Calculations on the reaction O-H* + ZnEt2 → O-ZnEt* + C2H6 (first ligand exchange) on OH/NH-terminated β-Si₃N₄(0001) (6.0 OH nm⁻², 6.0 NH nm⁻²) (1.50 nm² cell) with transition-state theory on ωB97M-V//r²SCAN+rVV10 with a CCSD(T) cluster correction (remark: r2SCAN+rVV10 missed its lab check on barriers) yield a log10 k (s⁻¹) for barrier crossing from the adsorbed state, 100 °C of 1.7, a log10 k (s⁻¹) for barrier crossing from the adsorbed state, 200 °C of 4.1, a log10 k (s⁻¹) for barrier crossing from the adsorbed state, 300 °C of 5.6 and a log10 k (s⁻¹) for barrier crossing from the adsorbed state, 400 °C of 6.7. With transition-state theory on HSE06-D3(BJ)//r²SCAN+rVV10, we obtain for the reaction O-Sb(OEt)2* + H2O → O-Sb(OH)(OEt)* + EtOH (co-reactant's ligand exchange; following O-H* + Sb(OEt)3 → O-Sb(OEt)2* + EtOH; the grafted Sb is bonded to one O of the surface) on α-cristobalite SiO2(101) with 4.9 single silanols per nm² (1.63 nm² cell) (remark: r2SCAN+rVV10 missed its lab check on barriers; the products lie above the transition state) a log10 k (s⁻¹) for barrier crossing from the adsorbed state, 300 °C of 4.4 and a log10 k (s⁻¹) for barrier crossing from the adsorbed state, 400 °C of 5.6. With transition-state theory on HSE06-D3(BJ)//r²SCAN+rVV10 with a ωB97M-V cluster correction, we obtain for the etch step (*Ge)(*GeH)GeF2 + HF(g) + HF(g) → (*GeH)GeF3 + *GeH + HF(g) (HF breaking the Ge-Ge back bond, with a second HF as the proton's relay; once the site has reacted with 1 HF) on Ge(110), with one H on each top Ge atom (1.36 nm² cell) (remark: r2SCAN+rVV10 missed its lab check on barriers; a higher saddle may lie on the way; the relay never takes the proton) a log₁₀ of the surface reaction rate constant k (s⁻¹) from the adsorbed state at 25 °C of -18.3, a log₁₀ of the surface reaction rate constant k (s⁻¹) from the adsorbed state at 250 °C of -5.0 and a log₁₀ of the surface reaction rate constant k (s⁻¹) from the adsorbed state at 600 °C of 2.0. Calculations on the etch step (*Ge)(*Si)GeCl2 → the surface without it + GeCl2(g) (GeCl2 leaving; once the site has reacted with 1 HCl) on (2×1) Si₀.₅Ge₀.₅(100) with one chlorine atom chemisorbed on each atom of the surface dimers (at the Ge that starts bonded to Cl at 2.17, Cl at 2.18, Si at 2.41 and Ge at 2.45 Å, whose 2.41 Å bond breaks, whose 2.45 Å bond breaks, 1.22 nm² cell) with transition-state theory on HSE06-D3(BJ)//r²SCAN+rVV10 (remark: r2SCAN+rVV10 missed its lab check on barriers; includes the strain of a crowded layer; one random arrangement of the alloy; the products lie above the transition state) yield a base-10 logarithm of the rate constant k (s⁻¹) for crossing the activation barrier at 25 °C of -14.3, a base-10 logarithm of the rate constant k (s⁻¹) for crossing the activation barrier at 250 °C of -2.3 and a base-10 logarithm of the rate constant k (s⁻¹) for crossing the activation barrier at 600 °C of 4.0. Calculations on the reaction SnH3* + H* → SnH2* + H2(g) (elimination from an adsorbed fragment; the group's H leaves with the other site's H) at two bonded surface atoms (Si-SnH3 and Si-H) on otherwise hydrogen-terminated Si(110) surface (1.25 nm² cell) with transition-state theory on HSE06-D3(BJ)//r²SCAN+rVV10 with a ωB97M-V cluster correction (remark: not checked against measurements) yield a base-10 logarithm of the rate constant in s⁻¹ for crossing the activation barrier at 400 °C of -3.0, a base-10 logarithm of the rate constant in s⁻¹ for crossing the activation barrier at 600 °C of 0.8, a base-10 logarithm of the rate constant in s⁻¹ for crossing the activation barrier at 800 °C of 3.1 and a base-10 logarithm of the rate constant in s⁻¹ for crossing the activation barrier at 1000 °C of 4.8.